Calculations on Pd5TiZr2 (space group I4/mmm) with PET-OMat-S (machine-learned potential) yield an ω_max(Γ) of the simulation cell of 225.0 1/cm.

Calculations on a neutral H interstitial defect (H_i) in RhMn2Se4 (space group P1) (35-site supercell, all Δμ = 0 relative to the elemental phases) with PET-OMat-S (machine-learned potential) yield a defect formation enthalpy ΔHf of 0.8 eV.

With hybrid DFT (HSE06), we obtain for Cu2VNbGe4 (space group P4mm) a D(E) averaged from about 0.4 eV below to about 0.4 eV above EF of 0.181 states/eV per atom.

Calculations on In substituting for Zn in BaZn3P3 (space group Pm-3n) (1 in 12) with r2SCAN+SOC yield a D(E) averaged from about 0.4 eV below to about 0.4 eV above EF of 0.136 states/eV per atom.

Calculations on a neutral Si vacancy in Hf4NiSi (space group I422) (24-atom cell, from the pure elements) with hybrid DFT (HSE06) (remark: doubtful: it includes the strain energy of another functional's geometry) yield a defect formation enthalpy ΔHf of 3.7 eV.

With r2SCAN+D3(BJ)-ATM, we obtain for S substituting for Br in Cs2OsCl5Br (space group I4mm) (1 in 4) a net magnetic moment of the simulation cell (spin only) of 9 Bohr magnetons and a maximum spin magnetic moment on a single atom of 1.441 Bohr magnetons.

Calculations on a neutral native Mo interstitial (Mo_i) in MoTa3S7Se (space group R3m) (supercell size: 36 atoms) with OFR2 (remark: doubtful: the cells may differ in a second way, such as a distortion that only some of them made, so their differences needn't come from the stated change) yield a D(E) averaged from about 0.4 eV below to about 0.4 eV above EF of 0.590 states/eV per atom.

With rev-vdW-DF2, we obtain for the (001) surface of RhLaSi2 (space group Cmcm) (4.2 Å slab) a D(E) averaged from about 0.2 eV below to about 0.2 eV above EF of 0.848 states/eV per atom.